Q: What does r2SCAN+rVV10 give for BaLa$_2$Se$_4$ (space group I$\bar{4}$2d)?
A: The density is 6.13 g/cm³, the energy above competing phases is -11 meV/atom and the cohesive energy is 5.45 eV/atom.

Q: What does DFT-r2SCAN give for Hf$_3$PdH$_2$ (space group Pmmm)?
A: The net magnetic moment is 0.00 μB per atom.

Q: What does r2SCAN+D4 give for Bi$_2$Ga$_2$Se$_5$ (space group P$\bar{3}$m1)?
A: The calculated band gap is 0.55 eV.

Q: What does DFT-r2SCAN give for DyRhBi (space group Pnma)?
A: The density is 11.77 g/cm³, the energy above competing phases is 26 meV/atom and the states at Fermi level is 0.47 per eV per atom.